DFT results

| Formula | Symmetry | System | Functional | Remark | Result |
|---|---|---|---|---|---|
| beta-gallium oxide | C2/m | P incorporated on the O sublattice (P(O)), on the O site with 3 Ga neighbours at a mean 1.91 Å, net spin 0 μB at charge +1 and 1 μB at charge 0, in a metastable form at charge +1 | r2SCAN | a lower electronic state was found; one charge is never the lowest (negative U); one vibration describes it poorly; from an extrapolated curve; such values missed their lab check | S (q = 0, from the q = +1 geometry) 49 |
| a shorted capacitor of polar (Pca21) HfO2 (111) between Ru(0001) electrodes | - | 6 cation planes thick, hcp Ru strained to fit the film, abrupt single-domain model, polarization counted from cubic fluorite, with 1/2 H added for each outermost cation at its top interface, at the bottom electrode | r2SCAN+rVV10 | this method missed its lab check; includes any change in the interface's bonding | change in the interfacial barrier E_C − E_F on ferroelectric switching (P away from minus toward the electrode) -0.23 eV; λ_eff of the electrode/film interface -0.030 angstrom |
| bare MgO(100) | - | C atom (bonded to H, O and 2 C) of intact adsorbed AlMe2(OiPr), coverage 0.71 per nm² | HSE06 ΔSCF on r2SCAN+rVV10 geometries | its lab check passed, but had no case like this | BE(C 1s) relative to E_vac of the surface prior to adsorption (single-line experimental calibration) 290.98 eV |
| near-interface O vacancy in HfO2/Si(001) | - | 6.5 Å into the amorphous HfO2 from interface 1, the upper (001) face of Si against HfO2, total charge 0, reaction: the O vacancy + H2 → 2 H on its cations | r2SCAN | one path at one site in one model; the H2 is bound to the site; not checked against measurements | final-state energy relative to the isolated neutral site and gas-phase H2 -1.31 eV |